[r²SCAN+rVV10] Cs₂Mg₂Te₂Se [C2/m, No. 12]: cesium 5p occupation number per atom = 6.0, occupied Cs 5p band centre relative to the VBM = -8.01 eV, tellurium 5s occupation number per atom = 1.9, occupied Te 5s band centre relative to the VBM = -9.93 eV, tellurium 5p occupation number per atom = 5.3, occupied Te 5p band centre relative to the VBM = -1.33 eV
[r2SCAN] Zr2TiNi3PdAs4 [Pm]: zirconium 4d occupation number per atom = 3.1, band center ε_4d − EF of occupied Zr states = -3.00 eV, titanium 3d occupation number per atom = 3.0, band center ε_3d − EF of occupied Ti states = -2.34 eV, nickel 3d occupation number per atom = 8.9, band center ε_3d − EF of occupied Ni states = -2.18 eV
[r²SCAN+rVV10] AgGaSiSe₄ [I4̄, No. 82]: selenium 4p occupation number per atom = 4.5, occupied Se 4p band centre relative to the VBM = -2.57 eV
[r²SCAN+U] Li₂CeMoF₈ [P1̄, No. 2]: cerium 5d occupation number per atom = 0.9, occupied Ce 5d band centre relative to the VBM = -6.04 eV, cerium 4f occupation number per atom = 1.2, occupied Ce 4f band centre relative to the VBM = -0.32 eV, molybdenum 4d occupation number per atom = 3.8, occupied Mo 4d band centre relative to the VBM = -3.67 eV
[r2SCAN] Ba₄PbF₁₀ [I4/mmm, No. 139]: barium 5p occupation number per atom = 5.9, occupied Ba 5p band centre relative to the VBM = -9.35 eV, lead 6s occupation number per atom = 1.9, occupied Pb 6s band centre relative to the VBM = -4.37 eV, lead 6p occupation number per atom = 0.7, occupied Pb 6p band centre relative to the VBM = -2.85 eV
[r2SCAN] Ba₃Er₂O₅Cl₂ [I4/mmm, No. 139]: chlorine 3p occupation number per atom = 5.7, occupied Cl 3p band centre relative to the VBM = -2.76 eV
[r2SCAN] Bi(SO₃)F [P2₁/m, No. 11]: oxygen 2p occupation number per atom = 4.9, occupied O 2p band centre relative to the VBM = -3.61 eV, fluorine 2p occupation number per atom = 5.6, occupied F 2p band centre relative to the VBM = -3.87 eV
[r2SCAN] Pd2PtSn2 [Cmc21]: tin 5p occupation number per atom = 2.6, band center ε_5p − EF of occupied Sn states = -3.97 eV
[r²SCAN+rVV10] LaSbSe [Imm2, No. 44]: lanthanum 5d occupation number per atom = 1.9, lanthanum 4f occupation number per atom = 0.2, band center ε_4f − EF of occupied La states = -1.84 eV, antimony 5s occupation number per atom = 1.6, band center ε_5s − EF of occupied Sb states = -9.08 eV, antimony 5p occupation number per atom = 3.3
[r²SCAN+U] NiTcF₆ [R3̄, No. 148]: nickel 3d occupation number per atom = 8.1, occupied Ni 3d band centre relative to the VBM = -2.75 eV, technetium 4d occupation number per atom = 4.5, occupied Tc 4d band centre relative to the VBM = -3.24 eV, fluorine 2p occupation number per atom = 5.6, occupied F 2p band centre relative to the VBM = -4.31 eV
[r2SCAN] Pt₉In₂Al [P4/mmm, No. 123]: platinum 5d occupation number per atom = 9.0, band center ε_5d − EF of occupied Pt states = -3.28 eV, indium 5s occupation number per atom = 1.2, band center ε_5s − EF of occupied In states = -6.30 eV, indium 5p occupation number per atom = 2.1, band center ε_5p − EF of occupied In states = -4.73 eV
[r2SCAN] Tl₂Al₂O(PO₄)₂ [P1̄, No. 2]: phosphorus 3p occupation number per atom = 1.1, occupied P 3p band centre relative to the VBM = -5.60 eV, oxygen 2p occupation number per atom = 5.1, occupied O 2p band centre relative to the VBM = -3.01 eV
[r2SCAN] Ba₂CuAu₆In [C2/m, No. 12]: indium 5s occupation number per atom = 1.4, band center ε_5s − EF of occupied In states = -6.17 eV, indium 5p occupation number per atom = 2.7, band center ε_5p − EF of occupied In states = -3.04 eV
[r2SCAN] CaYCu₄Si₄ [P4/mmm, No. 123]: yttrium 4d occupation number per atom = 2.3, band center ε_4d − EF of occupied Y states = -2.90 eV, copper 3d occupation number per atom = 9.7, band center ε_3d − EF of occupied Cu states = -3.74 eV, silicon 3p occupation number per atom = 3.4, band center ε_3p − EF of occupied Si states = -3.40 eV
[r2SCAN] Hf₄CuGa [P4/mcc, No. 124]: gallium 4p occupation number per atom = 2.5, band center ε_4p − EF of occupied Ga states = -2.50 eV
[r2SCAN] Tb₄FeGa₁₂ [Im3̄m, No. 229]: gallium 4p occupation number per atom = 2.0, band center ε_4p − EF of occupied Ga states = -3.36 eV
[r²SCAN+rVV10] Rb4BiH [Cmcm]: rubidium 4p occupation number per atom = 6.0, occupied Rb 4p band centre relative to the VBM = -12.51 eV, bismuth 6s occupation number per atom = 1.8, occupied Bi 6s band centre relative to the VBM = -9.04 eV, bismuth 6p occupation number per atom = 4.7, occupied Bi 6p band centre relative to the VBM = -0.47 eV
[r²SCAN+U] MnSc2CrO6 [P21/c]: chromium 3d occupation number per atom = 4.1, occupied Cr 3d band centre relative to the VBM = -2.35 eV, manganese 3d occupation number per atom = 4.9, occupied Mn 3d band centre relative to the VBM = -3.86 eV, scandium 3d occupation number per atom = 1.2, occupied Sc 3d band centre relative to the VBM = -3.72 eV
[r2SCAN] KAg₅Cl₆ [C2/m, No. 12]: potassium 3p occupation number per atom = 6.0, occupied K 3p band centre relative to the VBM = -12.55 eV, silver 4d occupation number per atom = 9.9, occupied Ag 4d band centre relative to the VBM = -1.96 eV, chlorine 3p occupation number per atom = 5.6, occupied Cl 3p band centre relative to the VBM = -2.99 eV
[r2SCAN] UCoSn [P6̄2m, No. 189]: uranium 6d occupation number per atom = 2.9, band center ε_6d − EF of occupied U states = -2.69 eV, uranium 5f occupation number per atom = 2.9, band center ε_5f − EF of occupied U states = -0.78 eV, cobalt 3d occupation number per atom = 7.9, band center ε_3d − EF of occupied Co states = -1.88 eV
[r²SCAN+rVV10] RbRuBrCl₆ [P1, No. 1]: rubidium 4p occupation number per atom = 6.0, occupied Rb 4p band centre relative to the VBM = -9.72 eV, ruthenium 4d occupation number per atom = 6.3, occupied Ru 4d band centre relative to the VBM = -3.48 eV, bromine 4p occupation number per atom = 4.9, occupied Br 4p band centre relative to the VBM = -2.76 eV
[r2SCAN] K₂ZrSi₃O₉ [P6₃/m, No. 176]: oxygen 2p occupation number per atom = 5.1, occupied O 2p band centre relative to the VBM = -2.27 eV
[r²SCAN+U] Cs₂LiTiF₆ [C2/m, No. 12]: cesium 5p occupation number per atom = 6.0, occupied Cs 5p band centre relative to the VBM = -8.68 eV, titanium 3d occupation number per atom = 2.0, occupied Ti 3d band centre relative to the VBM = -3.77 eV, fluorine 2p occupation number per atom = 5.7, occupied F 2p band centre relative to the VBM = -5.52 eV
[r²SCAN+U] ZnCo2O4 [Fd-3m]: zinc 3d occupation number per atom = 9.9, occupied Zn 3d band centre relative to the VBM = -4.64 eV, cobalt 3d occupation number per atom = 7.2, occupied Co 3d band centre relative to the VBM = -1.87 eV, oxygen 2p occupation number per atom = 5.1, occupied O 2p band centre relative to the VBM = -3.54 eV